Q: What does G₀W₀@r2SCAN give for Zn₂InOF₅ [No. 31]?
A: The G0W0 onset of fast impact ionisation for electrons is 14.4 eV, the computed G0W0 band gap used for the impact ionization rates is 5.31 eV, the G0W0 onset of fast hole-initiated impact ionisation is 12.7 eV and the G0W0 quasiparticle lifetime of electrons 15 eV above the conduction band minimum is 7.71 fs.

Q: What does G₀W₀@r2SCAN give for LiZnGaO3 [C222]?
A: The G0W0 onset of fast impact ionisation for electrons is 11.9 eV, the computed G0W0 band gap used for the impact ionization rates is 4.64 eV, the G0W0 onset of fast hole-initiated impact ionisation is 12.5 eV and the G0W0 quasiparticle lifetime of electrons 15 eV above the conduction band minimum is 3.52 fs.

Q: What does G₀W₀@r2SCAN give for Li₂ZnGa₂O₅ [No. 8]?
A: The G0W0 onset of fast impact ionisation for electrons is 12.6 eV, the G0W0 onset of fast hole-initiated impact ionisation is 12.2 eV, the G0W0 quasiparticle lifetime of electrons 15 eV above the conduction band minimum is 4.18 fs and the computed G0W0 band gap used for the impact ionization rates is 3.75 eV.

Q: What does G₀W₀@r2SCAN give for AgZnInF6 [R3]?
A: The G0W0 onset of fast impact ionisation for electrons is 14.3 eV, the computed G0W0 band gap used for the impact ionization rates is 5.69 eV and the G0W0 quasiparticle lifetime of electrons 15 eV above the conduction band minimum is 7.39 fs.

Task: estimate the G₀W₀@r2SCAN result for Mg₄TiN₄ [No. 2].
Answer: G0W0 onset of fast impact ionisation for electrons 6.9 eV, G0W0 onset of fast hole-initiated impact ionisation 12.3 eV, G0W0 quasiparticle lifetime of electrons 15 eV above the conduction band minimum 0.74 fs and computed G0W0 band gap used for the impact ionization rates 3.02 eV